1. vacuum-separated Hf0.5Zr0.5O2 (001) slab containing 6 cation planes and constructed from the antipolar orthorhombic structure (space group Pbca), 2 H2O adsorbed on each side of the slab per 53 Å² cell, Hf and Zr on alternating planes, indexed to a 10.0 × 5.2 × 5.1 Å bulk cell: r2SCAN+rVV10 (remark: not checked against measurements; sensitive to the arrangement of H; the k-mesh can miss a band edge) electron affinity measured from the bulk EC to the mean of the two surface vacuum levels 1.93 eV
2. a free-standing (-101) film of 6 cation layers cut from monoclinic (P21/c) HfO2, bare: HSE06 on r2SCAN+rVV10 geometries (remark: not checked against measurements; the k-mesh can miss a band edge) electron affinity measured from the bulk EC to the mean of the two surface vacuum levels 1.83 eV
3. free-standing (010) slab of polar orthorhombic (Pca21) ZrO2 with 2 cation layers, P ∥ c, 2 H2O(ads) per face, 27 Å² cell: HSE06 on r2SCAN+rVV10 geometries (remark: not checked against measurements; sensitive to the arrangement of H; the k-mesh can miss a band edge) electron affinity measured from the bulk EC to the mean of the two surface vacuum levels 2.30 eV